DFT results

[HSE] BN (F-43m), titanium at an interstitial site (Ti_i): distance between Ti and its nearest neighbor N in the +4 charge state = 1.74 Å, distance between Ti and its nearest neighbor N in the +3 charge state = 1.76 Å, distance between Ti and its nearest neighbor N in the +2 charge state = 1.64 Å, distance between Ti and its nearest neighbor B in the +1 charge state = 1.86 Å, distance between Ti and its nearest neighbor B in the 0 charge state = 1.88 Å, distance between Ti and its nearest neighbor B in the -1 charge state = 1.85 Å